At the HSE06 level, interstitial O next to interstitial O in 4H-SiC [P63mc] (4H polytype, charge +1, spin 1/2, about Cs symmetry, nucleus: C with 1 O at 1.39 Å and 2 Si at 1.81 Å, with the most spin) (remark: this charge is never the stable one) shows an isotropic ¹³C hyperfine coupling constant of 106 MHz, a dipolar ¹³C hyperfine coupling constant T (A∥ = a_iso + 2T) of 74.8 MHz, a N↑ − N↓ in the atom's Voronoi cell of 0.711 electrons, a local s-channel spin population (PAW-sphere projection) of 0.028 electrons and a Np↑ − Np↓ in the atom's PAW sphere of 0.400 electrons.